DFT results

| formula | symmetry | case | method | remark | result |
|---|---|---|---|---|---|
| magnesium arsenide (MgAs<sub>4</sub>) | P4<sub>1</sub>2<sub>1</sub>2, No. 92 | Ge dopant on an As site (Ge<sub>As</sub>), Wyckoff 8b, (x, y, z) = (0.07, 0.68, 0.8) | HSE | - | acceptor ionization energy (0/-1) 0.07 eV; charge-state transition level (0/-1) under the CBM 1.40 eV |
| m-zirconium oxide | - | vacancy–F defect pair (V<sub>Zr</sub>–F<sub>O</sub>) | HSE | the host may rearrange around F_O–v_Zr(+1); the host may rearrange around F_O–v_Zr(0); F_O–v_Zr can rearrange into a lower defect | charge-state transition level (+1/0) referenced to the VBM 1.42 eV; donor ionization energy (+1/0) 3.79 eV |
| bismuth gallium sulfide (Bi<sub>3</sub>GaS<sub>6</sub>) | Cmc2<sub>1</sub>, No. 36 | interstitial H (H<sub>i</sub>) | HSE | - | charge-state transition level (+1/-1) referenced to the VBM 1.71 eV; charge-state transition level (+1/-1) under the CBM 0.43 eV |
| silicon dioxide (SiO<sub>2</sub>) | Cc, No. 9 | F dopant on an O site (F<sub>O</sub>), 4a position with (x, y, z) = (0.44, 0.44, 0.02) | r2SCAN with HSE06 band edges | - | charge-state transition level (+1/0) referenced to the VBM 4.82 eV; donor ionization energy (+1/0) 2.67 eV; acceptor ionization energy (0/-1) 5.08 eV; charge-state transition level (0/-1) under the CBM 2.41 eV |
| CdZn4Se5 | R3m | interstitial Zn | r2SCAN with HSE06 band edges | further charges may be stable | charge-state transition level (+2/0) referenced to the VBM 1.80 eV; charge-state transition level (+2/0) under the CBM 0.10 eV |
| Cs2Ac2ZrSe6 | C2/m | interstitial H | r2SCAN+rVV10 with HSE06 band edges | - | charge-state transition level (+1/-1) referenced to the VBM 1.66 eV; charge-state transition level (+1/-1) under the CBM 1.02 eV |
| tri-α-PbO2-type zinc tantalate | - | O monovacancy (V<sub>O</sub>), crystallographic site 8d, x/a = 0.22, y/b = 0.46, z/c = 0.57 | HSE | further charges may be stable | charge-state transition level (+2/0) referenced to the VBM 3.58 eV; charge-state transition level (+2/0) under the CBM 1.07 eV |
| Ag2 Cd1 Si1 Te4 | I-42m, No. 121 | Cd-on-Ag antisite (Cd<sub>Ag</sub>) | HSE | - | charge-state transition level (+1/0) referenced to the VBM 1.10 eV; donor ionization energy (+1/0) 0.01 eV |